First-principles data

Formula & Case & Method & Remark & Result \\
\hline
clean (111) surface of aluminum & C atom (in C12H10Co2O6; bonded to C, O and Co, and to Al of the surface; one of 2 alike) of reacted dicobalt hexacarbonyl tert-butylacetylene (rearranged), at a coverage of 0.91/nm² & PBEsol ΔSCF on r²SCAN+rVV10 geometries & its lab check passed, but had no case like this; other products may be lower & C 1s BE (vs. EF, one-point calibration to experiment) 285.15 eV \\
hexagonal BN & B vacancy, total magnetic moment 1 μB for q = -2 and 0 μB for q = -3, metastable configuration at q = -2 & DD-r²SCAN & an unsure charge correction; such values missed their lab check & Franck–Condon relaxation energy in charge state -2 after a vertical transition from charge state -3 1.59 eV; Franck–Condon relaxation energy in charge state -3 after a vertical transition from charge state -2 0.65 eV \\